Calculated properties

product complex (PC) for Pt(CH2CHCH2)2 + HCl → Pt(CH2CHCH2)Cl + CH3CHCH2 (protolysis, gas phase), S = 0 by ωB97X-D3(BJ) => entropy at 298 K and 1 bar relative to the separated reactants -123.4 J/(mol K), total Hirshfeld charge on the first reactant's atoms 0.33 e
CF2 adsorbed on the fluorinated m-HfO2(-111) surface with a surface F density of 18.3 nm⁻², coverage 0.76 × 10¹⁴ cm⁻², molecular state by ωB97M-V//r²SCAN+rVV10 (remark: not checked against measurements; the surface is metastable, as it has a lower form) => adsorption energy (negative if bound) -0.91 eV
reaction Mo((CH3)3CN)2(N(CH3)2)2* → Mo(CH3C(CH2)(CH3)N)((CH3)3CN)(N(CH3)2)2* + H* on Mo(110) precovered with 4.6 O per nm², periodic surface cell of 1.75 square nanometres by harmonic transition-state theory on rev-vdW-DF2 (remark: this method missed its lab check on clean surfaces' barriers; may be too fast, as any rise to the separated fragments isn't counted) => log10 of the forward rate constant in s⁻¹ (200 °C) 2.0, log10 of the forward rate constant in s⁻¹ (300 °C) 3.8, log10 of the forward rate constant in s⁻¹ (400 °C) 5.0, log10 of the reaction probability per collision from the gas (300 °C, if the layer doesn't block it) 0.0
surface reaction Ta(NH3)Cl(ads) → Ta(HCl)(NH2)(ads) on N-terminated ε-TaN(10-11) by rev-vdW-DF2 (remark: this method missed its lab check; only an estimate, as no saddle converged) => activation barrier from the adsorbed reactant 1.59 eV
Cu self-diffusion along the Σ5 (001) twist grain boundary in fcc Cu by DFT (PBEsol) (remark: the same calculation in r2SCAN missed its lab check) => formation energy of the Cu vacancy 0.67 eV, formation energy of the Cu self-interstitial 0.71 eV
amorphous phase of Si4O5N2, reaction Si-N + H2O → Si-OH + H-N of one molecule with one Si-N bond, for one typical Si–N bond of length 1.76 Å, Si bound to 3 O and 1 N, departing N bound to 3 Si, Si–N–Si angles of 111° and 119° to this bond by r²SCAN on r²SCAN+rVV10 geometries (remark: barely checked against measurements; a learned potential made the glass; probably about 0.2 eV too low, to judge by coupled cluster on molecules; the highest of 2 saddles) => transition-state energy (relative to the free gas and the empty glass) 1.68 eV, activation barrier (from the molecule's lowest state beside the bond) 1.83 eV
free pair of neutral rhenium and gold atoms, lowest-energy state found, zero impact parameter, as a function of c.m. collision energy by scalar-relativistic r²SCAN (remark: not checked against measurements) => distance of closest approach (at 1000 eV) 0.777 Å, distance of closest approach (at 3000 eV) 0.588 Å
the gas-phase reaction WF6 + Si(OH)2(OSiH3)2 → W(OSi(OH)(OSiH3)2)F5 + HF, second reactant: a molecular model of a geminal silanol; surface modeled: silica by ωB97X-D3(BJ) => activation entropy at 298 K and 1 bar (from separated reactants, singlet path) -186.3 J/(mol K), zero-point contribution to the activation enthalpy (from separated reactants, singlet path) -1.4 kJ/mol
180° (10-10) domain wall in the R3c phase of LiNbO3, X domain wall under a biaxial strain of -1% normal to the polar axis by r²SCAN+rVV10 => mean bond length of Li (inside a domain) 2.111 Å, mean bond length of Nb (inside a domain) 2.001 Å, mean bond length of Li (at the wall) 2.130 Å, mean bond length of Nb (at the wall) 1.989 Å, mean bond length of Li (at the moving wall's transition state) 2.115 Å, mean bond length of Nb (at the moving wall's transition state) 1.988 Å
Σ43 (761)[-111] symmetric tilt grain boundary in bcc Ta by PBEsol + spin-orbit coupling + Landauer transport (remark: the same calculation in r2SCAN missed its lab check; may depend on the cell's size) => specific resistance 0.479 fΩ m², mean electron reflection probability 45.6 %, Landauer conductance per area 0.9525 ×10¹⁵ S/m²
the gas-phase dissociative ionization e⁻ + SnMe2(SiH3) → SnMe2⁺ + SiH3 + 2 e⁻ by ωB97M-V//ωB97X-D3(BJ) (remark: not checked against measurements) => thermochemical threshold energy at 0 K 9.31 eV
CH3NH2 adsorbed on the Co/Si-terminated CoSi(100) surface by RPBE//rev-vdW-DF2 (remark: the same calculation in rev-vdW-DF2 missed its lab check) => adsorption energy (negative if bound) -0.83 eV, formation energy (against CH4(g), NH3(g) and H2(g)) 0.33 eV